monoclinic HfPt$_2$S$_6$ in C2/m by PBE → electron effective mass m* 0.47 mₑ
Al3P2As in P3m1 by PBE+D3(BJ) → electron effective mass m* 0.33 mₑ
Li2InGaO4 in P-3m1 by PBE → electron effective mass m* 0.32 mₑ
rhombohedral Zr$_3$Si$_3$N$_8$ in R3 by PBEsol → electron effective mass m* 1.07 mₑ
orthorhombic K$_2$Pd$_3$Te$_4$ in Fddd by PBE → electron effective mass m* 0.46 mₑ
2H-SnS$_2$ by revPBE+D3(BJ) → electron effective mass m* 0.33 mₑ
monoclinic Al$_2$B$_4$P$_5$N in Cm by PBE → electron effective mass m* 0.39 mₑ
tetragonal Hf$_2$GeSiO$_8$ in I$\bar{4}$ by PBEsol → electron effective mass m* 1.22 mₑ
Ba2ZrTiO6 in Amm2 by PBE → electron effective mass m* 0.69 mₑ
tetragonal CsPbICl$_2$ in P4/mmm by PBE+D3(BJ) → electron effective mass m* 0.18 mₑ
orthorhombic Hf$_2$ZrTiN$_4$Br$_4$ in Fmm2, free-standing 2D crystal, layer count 1 by r2SCAN+D3(BJ) → electron effective mass m* 0.38 mₑ
rhombohedral GeSb$_2$Se$_4$ in R3m by r2SCAN (remark: doubtful) → electron effective mass m* 0.19 mₑ